zinc blende Ge0.5Si0.5, erbium-on-silicon substitution (ErSi), ordered model, charge -1, Er relaxed off the site; DFT (r2SCAN); d(Er–Ge) for the 3 closest Ge neighboring Er or its starting site 2.76 Å; distance r(Er–Ge) to the 4th nearest Ge (counting atoms neighbouring Er or its site before relaxation) 2.91 Å